spinel ZnSc2S4, electrons | r2SCAN with spin–orbit coupling (remark: The undoped crystal's own electrons and holes change the coefficient by 10 μV/K or more up to 10¹⁸ per cm³ at 900 K, and the second set's often at heavier doping and lower temperature too. Those values hang on the gap, and on giving electrons and holes the same relaxation time. r2SCAN usually makes a gap too narrow. HSE06 gives these bands a gap of 1.53 eV) | (S²σ/τ)_max at T = 300 K 2.2 ×10¹⁰ W/(m K² s) | (S²σ/τ)_max at T = 600 K 6.0 ×10¹⁰ W/(m K² s) | (S²σ/τ)_max at T = 900 K 11 ×10¹⁰ W/(m K² s)